Computed values

PBEsol predicts that Ni3In2Sb [P6/mmm] has an elastic stiffness coefficient c33 of 209.2 GPa, an elastic stiffness coefficient c44 of 50.68 GPa, an isotropically averaged Drude plasma energy of 5.126 eV, a free-carrier plasma energy in the ab plane of 4.232 eV, a Drude plasma energy ħω_p along the c axis of 6.557 eV and a mean ρ0 × λ over crystal directions of 10.34 10⁻¹⁶ Ω m².
B3PW91 predicts that RaLi2GeSe4 [I-42m] (biaxial ε∥ = +1.6%, (001) plane) has a calculated E_gap of 2.84 eV.
PBEsol gives Sn2Al2SeS3 [Fmm2] a polycrystalline longitudinal elastic wave velocity vl of 3.980 km/s, a polycrystalline shear wave velocity of 2.058 km/s and a θD^el of 239.3 K.
GFN1-xTB (tight binding) predicts that zirconium triselenide (ZrSe3) [P21/m] (+2% strain along [010], no Poisson relaxation) (remark: without LO-TO splitting) has a maximum zone-center phonon frequency (no LO-TO splitting) of 243 1/cm. When unstrained ZrSe3 (ZrSe3 type, P21/m) is measured, the highest zone-centre phonon is 302 cm⁻¹ (Ag mode, Se-Se pair stretch, Raman).
r2SCAN gives Pt8NiPd [P4/m] (+1.6% biaxial strain in the (001) plane) a unit-cell edge length a of 6.270 Å, a lattice parameter c of 3.819 Å, a mass density of 19.09 g cm⁻³, a mean distance to the closest neighbouring atom of 2.723 Å, a minimum distance from Pt to its nearest neighbors of 2.714 Å and a longest Pt–X distance (X = first-shell neighbor) of 2.865 Å.
rSCAN gives Hf3CN2 [P-3m1] a near-Fermi-level density of states (DOS, window half-width ≈ 0.2 eV) of 0.257 states/eV per atom.
r2SCAN gives CuNiIn2 [P4/mmm] a cell volume per atom of 15.8 Å³ per atom.
HSE06 predicts that W6TiTa [Cmmm] (remark: doubtful: it includes the strain energy of another functional's geometry) has an E_f of -0.04 eV atom⁻¹.
HSE03 gives GaCuMg4 [I422] (biaxial ε∥ = -1.5%, (100) plane) (remark: doubtful) a strain-induced change in total energy of 0.836 meV/atom.
PBEsol+D3(BJ) gives Rb2SCl6 [Fm-3m] (+1% uniaxial strain along [111]) (remark: without LO-TO splitting) a maximum zone-center phonon frequency (no LO-TO splitting) of 360 1/cm.
r²SCAN+rVV10 predicts that RhMg2 [C2/m] has a cell volume per atom of 16.7 Å³ per atom.
LDA gives Ga2BNP2 [Cm] a cell volume per atom of 13.8 Å³ per atom.